## monoclinic Pt₆Mn₅Fe in C2/m
DFT (r2SCAN) results
remark: not the ground state
formation energy: -0.48 eV/atom

## tetragonal Mg₄SSe₂Te in I4̄2m
DFT (r2SCAN) results
formation energy: -1.40 eV/atom

## Fe6Pt3PdNi2 in P4/mmm
SevenNet-0 (machine-learned potential) results
formation energy: -0.07 eV/atom

## rhombohedral Cd₃Hg₄S₃Se₄ in R3m
DFT (PBEsol) results
formation energy: -0.25 eV/atom